DFT results

Q: What does GFN1-xTB (tight binding) give for ordered W<sub>0.25</sub>Mo<sub>0.75</sub>S<sub>2</sub> in P-6m2, #187 (remark: doubtful: it relaxed to a cell whose proportions differ from the given one's by over 8%; without LO-TO splitting)?
A: The highest Γ-point phonon frequency is 443 cm^-1.

Q: What does Tersoff (force field) give for ordered Ge<sub>0.25</sub>Si<sub>0.75</sub> in Cm, #8 ([100] axis strained uniaxially by -0.75%)?
A: The elastic strain energy is 0.516 meV atom⁻¹ and the uniaxial stress σ (positive in tension) is -1.063 GPa.

Task: estimate the GLLB-SC result for MoSeTe in R3m (-1% biaxial strain in the (0001) plane).
Answer: calculated band gap 0.98 eV

Task: estimate the LDA result for cubic BaTiO3 in Pm-3m (remark: doubtful: it includes the strain energy of another functional's geometry).
Answer: structural energy difference relative to the Amm2 form -6.79 meV atom⁻¹